Computed values

With PBEsol on HSE06 geometries, we obtain for the F$_\text{O}$–Ag$_\text{Zn}$ center in wurtzite ZnO (P6$_{3}$mc) (charge +1, spin 1/2, about Cs symmetry, nucleus: Zn with 4 O at 1.96 to 1.98 Å, 3.53 Å from the atom with the most spin) (remark: the isotropic part lacks core polarization) an isotropic hyperfine coupling constant of ⁶⁷Zn of -2.78 MHz and a Zn-67 anisotropic HFCC A$_{dip}$ (A∥ = A$_{iso}$ + 2A_dip) of 1.18 MHz.

Calculations on near-interface N_O plus H in an a-HfO$_{2}$/a-In$_{2}$O$_{3}$ stack (d$_{int}$ = 0.6 Å (in a-In$_{2}$O$_{3}$, from interface #1)) with r2SCAN (remark: one site in one model; includes a wider rearrangement of the stack; the passivant doesn't stay bonded at the defect; its depth differs with its charge; not checked against measurements) yield a detachment energy of hydrogen as a free atom, with the charge state staying at +1 of 4.33 eV.

Calculations on an N atom (in C2H7Cl2HfN2; bonded to N, 2 C and Hf) of the adsorbed product of the step O-HfCl3* + Me2NNH2 → O-HfCl2(NHNMe2)* + HCl (earlier: HfCl4 binds at O-H and loses Cl as HCl) on silanol-terminated SiO$_{2}$ (α-cristobalite, (101) face) with 4.9 single ≡Si–OH sites per nm² (adsorbate coverage of 0.61 per nm²) with HSE06 ΔSCF on r2SCAN+rVV10 geometries (remark: not checked against measurements; the product may have lower forms) yield a core-level N 1s binding-energy shift (relative to N bonded to N and 2 C in gaseous Me2NNH2) of 0.45 eV.

Calculations on an O atom (bonded to 2 Ga and 1 Zn; 1.87 Å from the defect) at interstitial H (charge -1; as a hydroxyl; nearest metals Ga at 2.4 Å, Zn at 2.5 Å, Zn at 2.6 Å, Zn at 2.6 Å and Ga at 2.7 Å) in gallium zinc oxide (amorphous, 2 Ga per 1 Zn) with LAK on r2SCAN geometries (remark: such values missed their lab check; a learned potential made the glass; metals trap two of the electrons; includes a lasting rearrangement of the glass) yield a NQCC C_Q for ¹⁷O of 4.82 MHz.

With scalar-relativistic MP2, we obtain for a two-atom system of uncharged Os and Tl in free space (head-on approach along the lowest potential curve found, at the stated c.m. energy) (remark: not checked against measurements; lacks spin-orbit coupling, which matters here; less sure, as one determinant describes the pair poorly) an internuclear separation at closest approach for E = 1 eV of 2.112 Å, an internuclear separation at closest approach for E = 3 eV of 1.991 Å, an internuclear separation at closest approach for E = 10 eV of 1.807 Å and an internuclear separation at closest approach for E = 30 eV of 1.573 Å.

With r2SCAN ΔSCF on r2SCAN+rVV10 geometries, we obtain for a surface F atom (bonded to Hf, and to Al of the adsorbate; 0.1 Å above the adsorbate-free surface's top heavy atom) beside intact adsorbed AlCl3 on fluorinated monoclinic HfO$_{2}$($\bar{1}$11) surface (18.3 F/nm²) (adsorbate coverage of 0.76 per nm²) (remark: its lab check passed, but had no case like this; the surface is metastable, as it has a lower form; a bond of the surface opens) a F 1s BE (vs. E$_{vac}$ of the adsorbate-free surface, one-point calibration to experiment) of 693.57 eV.

With PBE0-D3(BJ)/SMD//B3LYP-D4, we obtain for the aqueous oxidation of the Si-Si bond of Si(OSiH3)(SiH3)(OH)-SiH3 (a cluster model of silicon with oxygen) by peracetic acid (stepwise oxidation mechanism, 3 additional explicit waters, etchant concentration 1 mol/L) (remark: this method missed its lab check) a log10 of the reaction rate per bond in 1/s from the Eyring equation at 25 °C with 1 M etchant of 0.3.

Calculations on Cr$_\text{Ta}$ in Ta$_{2}$N (P$\bar{3}$1m) (rich limits from the elemental reference phases or the onset of spontaneous vacancy formation, neglecting secondary compound phases) with RPBE on r2SCAN geometries (remark: not checked against measurements) yield a Cr impurity formation energy in the Ta-rich limit, referenced to bulk Cr of 1.32 eV and a Cr impurity formation energy in the N-rich limit, referenced to bulk Cr of 0.14 eV.

With PBEsol on HSE06 geometries, we obtain for Be on Si's site in diamond cubic Si (Fd-3m) (charge -1, spin 1/2, about Cs symmetry, nucleus: Si with 4 Si at 2.36 to 2.37 Å, 2.36 Å from the atom with the most spin, mean of 2 alike) (remark: probably depends on the cell's size; the isotropic part lacks core polarization) an isotropic ²⁹Si hyperfine parameter A$_{iso}$ of -1.76 MHz and an axial component b of the ²⁹Si hyperfine tensor (A∥ = a + 2b) of -2.17 MHz.

Calculations on an O atom (bonded to 4 In; 3.91 Å from the defect) at an O vacancy with one H 4.6 Å away (charge -1; as H on metal; the missing O was bonded to 3 In and 1 Zn; the metals nearest to the vacant site are In at 1.7 Å, In at 2.3 Å, In at 2.5 Å, In at 2.5 Å and Zn at 3.5 Å) in indium zinc oxide (amorphous, 1 In per 1 Zn) with r2SCAN (remark: not checked against measurements; a learned potential made the glass; it may ionize in a larger cell; metals trap two of the electrons, and in HSE06 such forms are almost never as stable as charge +1; without the cell's charged background, about 0.2 eV higher per unit of positive charge; with the core hole its sign may differ) yield an initial-state chemical shift of the O 1s binding energy from its mean in the defect-free film of 0.24 eV and an O 1s BE shift (initial state only, same atom, defective minus pristine) of -0.01 eV.

With PBEsol, we obtain for the band of the symmetric Ga-O stretch of OH bonded to Ga and W (mixed with the bend of OH bonded to Ga and W; one mode per cell) at the reacting site after the step O-WF5* + H2O → O-WF4(OH)* + HF (earlier: WF6 binds at O-H and loses F as HF) on a-InGaZnO$_{4}$ (6.9 OH/nm²) (cell area 1.2 nm²) (remark: not checked against measurements; one small patch, and a learned potential made the glass; the product may have lower forms) an infrared band strength per cell for out-of-plane polarisation of 5.4 km/mol.

Calculations on an isolated 1.09 nm thick (110) slab of TaN (Fm$\bar{3}$m) (7-monolayer film, J ∥ [1$\bar{1}$0], 300 K) with RPBE on rescaled r2SCAN geometries (remark: not checked against measurements) yield a G$_{ball}$/W (ΔE$_{F}$ = -0.2 eV) of 9.30 G₀/nm, a G$_{ball}$/W (ΔE$_{F}$ = -0.1 eV) of 10.0 G₀/nm, a G$_{ball}$/W (ΔE$_{F}$ = +0.1 eV) of 8.45 G₀/nm and a G$_{ball}$/W (ΔE$_{F}$ = +0.2 eV) of 8.10 G₀/nm.